| compound | symmetry | system | method | remark | result |
|---|---|---|---|---|---|
| Ru$_3$Ca$_4$SbO$_{14}$ | R$\bar{3}$m | - | r²SCAN | - | largest atom-resolved magnetic moment 1.43 μ_B; net magnetization 0.00 T; lowest energy among non-FM spin configurations, referenced to FM -72 meV per magnetic atom |
| ReHgO$_3$ | Pmmm | - | r²SCAN+rVV10 | - | density ρ 9.89 g/cc; formation energy ΔE$_{cp}$ relative to the most competing phases 170 meV/atom; cohesive energy 4.71 eV atom⁻¹; D(E$_F$) 0.36 per eV per atom |
| IrScSbTe$_5$ | C2/m | - | r²SCAN+rVV10 | - | average volume per atom 28.3 A^3/atom |
| (101) InCsO$_2$ surface | I$\bar{4}$2d | - | r²SCAN+rVV10 | - | valence band maximum below the vacuum level 3.56 eV |
| Hf3O4H4 | P21/m | - | r²SCAN | - | magnetic moment 0.00 Bohr magnetons per atom |
| BiGeS$_4$ | I$\bar{4}$2m | - | r²SCAN+rVV10 | - | average volume per atom 25.6 A^3/atom |
| Nb$_2$CuF$_{12}$ | P$\bar{1}$ | - | r²SCAN+U | - | density ρ 3.80 g/cc |
| C$_3$Sb$_5$As | P$\bar{3}$ | - | r²SCAN+rVV10 | - | density ρ 5.86 g/cc; formation energy ΔE$_{cp}$ relative to the most competing phases 18 meV/atom; D(E$_F$) 0.07 per eV per atom |
| Cs$_3$SI | P4/nmm | - | r²SCAN | - | modulus of rigidity 6 GPa; E 16 GPa |
| MnCdSe$_2$ | Pna2$_1$ | - | HSE | - | mean AM spin splitting at the HSE06 level 0.013 eV |
| NiPd3 | P63/mmc | - | r²SCAN | - | density ρ 11.06 g/cc; formation energy ΔE$_{cp}$ relative to the most competing phases 58 meV/atom; cohesive energy 4.20 eV atom⁻¹; D(E$_F$) 0.83 per eV per atom |
| NbMgYCaO$_6$ | P2$_1$ | - | r²SCAN | - | bulk modulus K 159 GPa |
| monoclinic BaGa2GeTe5 | Pm | - | r²SCAN | - | ΔH$_f$ -0.59 eV atom⁻¹ |
| Co$_3$Fe$_8$O$_{16}$H$_2$ | Cm | - | r²SCAN+U | - | average volume per atom 10.5 A^3/atom |
| BeHfB$_2$ | Pnma | - | r²SCAN | - | bulk modulus K 192 GPa |
| NiSrP$_2$O$_7$ | P2$_1$/c | - | r²SCAN+U | the magnetic order is undecided | magnetic moment 0.00 Bohr magnetons per atom |
| Fe7B3 | P63mc | (11-20) surface | GGA-PBEsol | - | surface energy per unit area 3.11 J/m2 |
| RuBiO$_4$ | C2 | - | r²SCAN+rVV10 | - | largest atom-resolved magnetic moment 1.33 μ_B; net magnetization 0.00 T; lowest energy among non-FM spin configurations, referenced to FM -107 meV per magnetic atom |
| GaY$_3$O$_6$ | P2$_1$/m | - | r²SCAN | - | density ρ 5.53 g/cc; cohesive energy 6.65 eV atom⁻¹ |
| Mn$_4$C | Pm$\bar{3}$m | - | r²SCAN | - | magnetic moment 1.10 Bohr magnetons per atom |
| Th$_5$CdSe$_4$ | Cmcm | - | r²SCAN+rVV10 | - | density ρ 9.90 g/cc; formation energy ΔE$_{cp}$ relative to the most competing phases 35 meV/atom; cohesive energy 5.78 eV atom⁻¹; D(E$_F$) 0.73 per eV per atom |
| AlNi$_4$Si$_3$ | R3 | - | r²SCAN | - | ΔH$_f$ -0.49 eV atom⁻¹ |
| AgPd$_2$Ni | P4/mmm | double counting: fixed, bands: r2scan, kelvin: 600 | r²SCAN+DMFT at 600 K with a fixed double counting, paramagnetic | - | DMFT bandgap E$_g$ in the PM phase 0.0 eV; largest dynamically screened local magnetic moment along a single axis in the paramagnetic phase (DMFT) 0.73 μ_B; highest DMFT-calculated instantaneous local moment along the quantization axis 1.04 μ_B |
| GaCr$_2$C | P6$_3$/mmc | u: 8.0, double counting: fixed, bands: pbesol, kelvin: 600 | PBEsol+DMFT at 600 K with U = 8 eV and a fixed double counting | - | magnetic-ion share of the DMFT DOS at the gap edge where that share is smaller (0 if gapless or if a wide band sets the gap) 0.00 % |
| SrMgZr2N4 | R-3m | (01-18) surface | r²SCAN | - | valence band maximum below the vacuum level 3.51 eV |
| YIF$_8$ | P1 | - | r²SCAN+rVV10 | - | theoretical smallest direct gap 5.04 eV |
| AuHgBr$_3$ | Cm | - | AFQMC on cohesion (with the RPA's size correction) | - | atomisation energy per atom calculated with AFQMC 1.99 eV atom⁻¹; correlation fraction of the cohesive energy (E$_{coh}$^corr/E$_{coh}$) 55 % |
| Na21CaZr12O35(NO2) | Cm | - | GW (G0W0 from r²SCAN) | - | theoretical bandgap energy 5.27 eV |
| KSbTeSe | P2$_1$/m | - | vdW-DF-cx | - | density ρ 4.67 g/cc; formation energy ΔE$_{cp}$ relative to the most competing phases 36 meV/atom |
| Zr$_2$Ge$_3$ | Immm | - | r²SCAN | - | average volume per atom 18.8 A^3/atom |
| Mo$_5$P$_3$ | Pmmn | - | r²SCAN+rVV10 | - | ΔH$_f$ -0.48 eV atom⁻¹ |
| Hf$_3$Se$_2$S | P4/mmm | - | r²SCAN | - | magnetic moment 0.17 Bohr magnetons per atom |